Calculated properties

With r²SCAN, we obtain for a CoNi2Si5V(100) slab (space group Imm2, #44) (film 3.8 angstroms in thickness) an ionization energy of 4.58 eV.